According to r2SCAN, C_i near SiO₂ on polar-face 4H-SiC (model 3) (3.6 Å into the 4H-SiC from interface 2, the C face, (000-1), of 4H-SiC against SiO2, bonded to 1 C + 3 Si at charge +2, bonded to 1 C + 3 Si at charge -2) (remark: one site in one model; the same calculation in HSE06 missed its lab check) has a Fermi level above the 4H-SiC VBM at which charge states +2 and +1 have equal formation energy of 0.47 eV and a Fermi level above the 4H-SiC VBM at which charge states +1 and 0 have equal formation energy of 1.20 eV.

At the HISS level, the carbon interstitial (C_i) in the vicinity of the Al₂O₃–4H-SiC(0001) interface (interface 1, 4H-SiC(0001) (Si face) against a-Al₂O₃, site 3.1 Å into the Al₂O₃, nearest neighbours 1 Al + 2 O for charge +2 and 4 Al for charge -4) (remark: one site in one model; includes a wider rearrangement of the stack; the defect moves or rebonds away from this site; not converged with the cell's size; its depth differs with its charge; the same calculation in HSE06 missed its lab check) shows a Fermi level above the 4H-SiC VBM at which charge states -3 and -4 have equal formation energy of 2.58 eV.